{"compound": "Fe₃NiAl₄", "space_group": "Pmma, no. 51", "system": "Vac_Fe× center", "method": "r²SCAN", "change of the net moment by a vacancy [μB]": 0.96}
{"compound": "Ta₃Ir₂PtAl₂Sb", "space_group": "I4̄m2, no. 119", "system": "Vac_Pt× center", "method": "r²SCAN", "change of the net moment by a vacancy [μB]": 0.00}